Simulation summary

CuBiO$_2$ (space group P6$_3$/mmc, No. 194)
functional: LDA
remark: doubtful: the gap is so narrow that the bands may be inverted
effective mass of electrons: 0.39 m_0

Pb3ZnSe2Te2 (space group R-3m)
functional: LAK
remark: doubtful: it includes the strain energy of another functional's geometry
formation enthalpy: -0.42 eV/atom

InFeIr$_2$ (space group Fm$\bar{3}$m, No. 225)
functional: HSE06
computed energy gap: 0.00 eV

KFeO$_6$Br (space group P312, No. 149), under 5 GPa
functional: HSE06
remark: doubtful: two programs disagree under PBEsol
average of the 6 shortest interatomic distances from the Br site: 1.766 Å

V9Se8 (space group P1)
functional: r2SCAN
formation enthalpy: -0.77 eV/atom

RbNbI$_5$Cl (space group P1, No. 1)
functional: evGW0@r2SCAN
computed minimum direct band gap: 1.937 eV

UNi4Sn (space group F-43m)
functional: r2SCAN
magnetic moment: 0.39 μ_B/atom

Mg$_3$GeS$_2$Se$_2$ (space group Cmmm, No. 65)
functional: HSE06
computed energy gap: 1.83 eV